Computed values

CaIr₃Si₇ [#167] by DFT-r2SCAN => average interband dielectric loss factor ε″ over the 800–2500 nm band 13
CuS₂Y₃ [#71] by DFT-r2SCAN => average interband dielectric loss factor ε″ over the 800–2500 nm band 17
Co₂IrZr₃ [#65] by DFT-r2SCAN => average interband dielectric loss factor ε″ over the 800–2500 nm band 26
AuGe₃Te₄Y₈ [#166] by r2SCAN+rVV10 => average interband dielectric loss factor ε″ over the 800–2500 nm band 13
C₃Mn₇ [#62] by DFT-r2SCAN => average interband dielectric loss factor ε″ over the 800–2500 nm band 34
La3Mg7Ge4 [C2/m] by DFT-r2SCAN => average interband dielectric loss factor ε″ over the 800–2500 nm band 29
Ge₄Hf₅ [#193] by DFT-r2SCAN => average interband dielectric loss factor ε″ over the 800–2500 nm band 26
CaSc2In9 [P4/mmm] by DFT-r2SCAN => average interband dielectric loss factor ε″ over the 800–2500 nm band 50